According to r2SCAN, Mn2Al3Si2 (Cm) has a mean net atomic charge of Mn from Bader analysis of -0.96 e, a mean net atomic charge of Al from Bader analysis of 0.95 e and a mean net atomic charge of Si from Bader analysis of -0.46 e.
According to r2SCAN+rVV10, C11H13N3O3 (P21) has a mean net atomic charge of C from Bader analysis of 0.24 e, a mean net atomic charge of H from Bader analysis of 0.30 e, a mean net atomic charge of O from Bader analysis of -1.11 e and a mean net atomic charge of N from Bader analysis of -1.07 e.
At the r2SCAN level, ZrPtAuIn (F-43m) shows a mean net atomic charge of Zr from Bader analysis of 1.79 e, a mean net atomic charge of Pt from Bader analysis of -1.38 e, a mean net atomic charge of Au from Bader analysis of -1.01 e and a mean net atomic charge of In from Bader analysis of 0.61 e.
According to r2SCAN, LiPmS2 (R-3m) has a mean net atomic charge of Li from Bader analysis of 0.91 e, a mean net atomic charge of Pm from Bader analysis of 1.94 e and a mean net atomic charge of S from Bader analysis of -1.43 e.